Simulation summary

formula & symmetry & theory & result \\
\hline
Sc2MgIr4In & P4/mmm & r²SCAN & free-carrier plasma frequency 5.3 eV; root-mean-square Fermi velocity 0.74 ×10⁶ m/s; N(EF) for both spins 0.32 per eV per atom; λ 0.14; transport e-ph coupling strength (λtr) 0.14; energy below which phonons contribute 50% of the transport coupling constant λtr 14 meV \\
Zr5AgSb3 & P6_3/mcm & r²SCAN & mean linear thermal expansivity at 1000 K 10.4 10⁻⁶/K; mean linear thermal expansivity at 1300 K 10.5 10⁻⁶/K \\